Simulation summary

Calculations on polar orthorhombic (Pca21) ZrO2 ((101) film at -1% biaxial strain, uniform polarization reversal through the tetragonal structure) with r2SCAN (remark: not checked against measurements) yield a switching barrier Eb of 44.1 meV per formula unit and a spontaneous polarization Ps (half the switched charge along c) of 54.2 μC cm⁻².
With LDA, we obtain for wurtzite ZnO with Li on 16.7% of the cation sites and In on 16.7% of the cation sites (stress-free, one quasi-random Zn32Li8In8O48 cell, lowest unconstrained path found for polarization reversal in 48 formula units) (remark: not checked against measurements) a switching barrier Eb of 36.8 meV per formula unit.